DFT results

[HSE06 on r²SCAN geometries] a-InGaZnO (In:Ga:Zn = 2:1:3), In atom (bonded to 6 O at 2.12 to 2.30 Å) (the lower in coupling of 2 such), defect-free, melt-quenched sample 3 (remark: such values missed their lab check, which had only other elements; a learned potential made the glass): ¹¹⁵In C_Q = 177 MHz